Calculated properties

At the transition-state theory on r2SCAN+rVV10 level, the reaction aniline → NHPh* + H* (by N-H scission, on the surface's metal atoms) on Ru(0001), with a quarter layer of O in hcp hollows (2×2) (1.01 nm² cell, gas at 10 Pa) (remark: this method missed its lab check on sticking probabilities; with estimated vibrations) shows a log10 of the prefactor of the reaction from the adsorbed state in s⁻¹ at 250 °C of 12.6 and a log10(k/s⁻¹) from the adsorbed state at 250 °C of -0.3.
According to transition-state theory on r2SCAN+rVV10, the reaction Zr(NMe2)4 → Zr(NMe2)3* + NMe2* (Zr(NMe2)4 = tetrakis(dimethylamido)zirconium) at a full inhibitor layer of acetylacetone (enol) (bound by Hacac → C5H7O2* + ½ H2; 2.7 per nm²) on clean tungsten (110) surface (1.48 nm² cell, gas at 10 Pa) (remark: not checked against measurements; from a constrained structure, not a true saddle; the inhibitors move aside, over an unknown barrier; with estimated vibrations) has a log10 of the prefactor of the reaction from the adsorbed state in s⁻¹ at 250 °C of 8.4 and a log10(k/s⁻¹) from the adsorbed state at 250 °C of -11.8.